{"formula": "V2AuGa", "sg": "P4/nmm", "xc": "DFT (r2SCAN)", "average Bader charge of V [e]": 0.69, "average Bader charge of Au [e]": -0.76, "average Bader charge of Ga [e]": -0.62}
{"formula": "ZnBa2B2S6", "sg": "C2/m", "xc": "DFT (r2SCAN)", "remark": "elastically unstable", "second-order elastic constant C46 [GPa]": 7.4}
{"formula": "Ni10GeB3", "sg": "Fm-3m", "xc": "DFT (r2SCAN)", "average Bader charge of Ni [e]": 0.06, "average Bader charge of Ge [e]": 0.32, "average Bader charge of B [e]": -0.31}
{"formula": "NiGd", "sg": "Cmcm", "xc": "DFT (r2SCAN)", "L*": 79, "a*": 1, "b*": 2, "chroma C*": 3}
{"formula": "TaMn4Ni15", "sg": "P4/mmm", "xc": "DFT (r2SCAN)", "average Bader volume of Ta [Å³]": 12.2, "average Bader volume of Mn [Å³]": 10.1, "average Bader volume of Ni [Å³]": 11.6}
{"formula": "SnInCu4Mn2", "sg": "R-3m", "xc": "DFT (r2SCAN)", "N(E_F) including spin-orbit coupling [per eV per atom]": 0.25}
{"formula": "MnZn2TeO6", "sg": "C2/c", "xc": "r²SCAN+U", "G [GPa]": 50.8, "Young's modulus E [GPa]": 137, "Poisson coefficient": 0.34, "density [g/cc]": 5.73, "inverse volume compressibility [GPa]": 146, "A^U": 0.76}
{"formula": "Sc3As2Te", "sg": "P63/mmc", "xc": "DFT (r2SCAN)", "remark": "metallic, and in good metals electrons carry most of the heat", "κ_e (Wiedemann–Franz, 300 K) [W/m-K]": 35, "B/G": 1.49, "longitudinal speed of sound [km s⁻¹]": 5.54, "transverse speed of sound [km s⁻¹]": 3.30, "average sound velocity [km s⁻¹]": 3.65, "characteristic Debye temperature Θ [K]": 388, "minimum lattice thermal conductivity κ_min [W/m-K]": 0.86}
{"formula": "MnRb2HCl6", "sg": "I4/mmm", "xc": "r²SCAN+U+rVV10", "net magnetic moment μ [Bohr magnetons per atom]": 0.0}
{"formula": "SnPdRh", "sg": "P63/mmc", "xc": "DFT (r2SCAN)", "absorptive part of the interband relative permittivity at 0.5 eV": 69, "absorptive part of the interband relative permittivity at 0.75 eV": 48, "absorptive part of the interband relative permittivity at 1 eV": 29, "absorptive part of the interband relative permittivity at 1.25 eV": 18, "absorptive part of the interband relative permittivity at 1.5 eV": 16, "absorptive part of the interband relative permittivity at 2 eV": 15}
{"formula": "La2SrSbN", "sg": "P4/mmm", "xc": "r²SCAN+rVV10", "ΔE_f [eV per atom]": -1.2}
{"formula": "SnSc3N2", "sg": "P63/mmc", "xc": "DFT (r2SCAN)", "remark": "metallic, and in good metals electrons carry most of the heat", "Wiedemann–Franz estimate of the electron thermal conductivity in PBEsol at 300 K [W/m-K]": 57, "B/G": 1.39, "longitudinal speed of sound [km s⁻¹]": 7.21, "transverse speed of sound [km s⁻¹]": 4.37, "average sound velocity [km s⁻¹]": 4.83, "characteristic Debye temperature Θ [K]": 583, "minimum lattice thermal conductivity κ_min [W/m-K]": 1.5}
{"formula": "CmMnPO", "sg": "P4/nmm", "xc": "DFT (r2SCAN)", "average electron effective mass [m0]": 3.70}
{"formula": "BaSi2S5", "sg": "Fd-3m", "xc": "r²SCAN+rVV10", "first-order pressure coefficient of the electronic gap [meV/GPa]": -24.0, "calculated derivative of the band gap with respect to ln V [eV]": 0.85, "calculated derivative of the smallest direct gap with respect to ln V [eV]": 0.34, "inverse volume compressibility [GPa]": 35.6}
{"formula": "Pt2ScY", "sg": "P4/mmm", "xc": "DFT (r2SCAN)", "atomic volume [Å^3/atom]": 19}
{"formula": "Co2Ni", "sg": "Cmcm", "xc": "DFT (r2SCAN)", "absorptive part of the interband relative permittivity at 3 eV": 13, "absorptive part of the interband relative permittivity at 5 eV": 4.2}